First-principles data

ordered In0.25Ga0.25Al0.5N (space group Pm), SL with (m, n) = (1, 1) by GW (G0W0@PBE) → calculated bandgap energy 2.64 eV
In4AlGaAs4Sb2 (space group P3m1), SL with (m, n) = (1, 1) by HSE06 → calculated bandgap energy 0.55 eV
KNaH2O2 (space group Pm) by HSE06@PBE → calculated bandgap energy 4.66 eV
ordered Al0.5Ga0.5Sb (space group P3m1), SL with (m, n) = (2, 2) by LDA → calculated bandgap energy 0.31 eV
MoTe2, sheet, two layers, turned 180°, Te over a hollow by HSE06 → calculated bandgap energy 1.60 eV
AsSbSe2Te, atomically thin sheet, bilayer, one layer rotated by 180°, Se directly above As by PBE+D3(BJ) (remark: doubtful: the k-points may have missed a band edge, or a crossing of bands) → calculated bandgap energy 0.49 eV
Si4C2SnGe (space group Pm), 1 + 1 superlattice by PBE → calculated bandgap energy 0.25 eV
ordered In0.25Ga0.75P (space group Pmm2) by HSE06@PBE → calculated bandgap energy 2.13 eV
ordered Mg0.5Zn0.25Cd0.25O (space group P-4m2), SL with (m, n) = (1, 1) by PBE0@PBE → calculated bandgap energy 3.72 eV
SnS2, sheet, two layers, parallel, S over Sn by HSE06+D3(BJ) → calculated bandgap energy 2.18 eV
BiSbSe3, sheet, two layers, parallel, Se over a deeper Se by HSE06+D3(BJ) → calculated bandgap energy 0.69 eV
Ge2NbSiC2Sn2 (space group P3m1), 1 + 1 superlattice by r2SCAN+rVV10 → calculated bandgap energy 0.00 eV